First-principles data

crystal & space group & theory & density [g/cm³] & energy above competing phases [meV/atom] & cohesive energy [eV/atom] & states at Fermi level [per eV per atom] \\
\hline
HfTaRe & Imma & r2SCAN meta-GGA & 16.39 & -40 & 7.68 & 0.39 \\